## V4CrMo5 (space group Amm2)
DFT-LDA results
remark: doubtful: it includes the strain energy of another functional's geometry
alloy formation enthalpy from the I4/mmm parent compounds V₂Cr₃ and V₂Mo₃: 21.88 meV per atom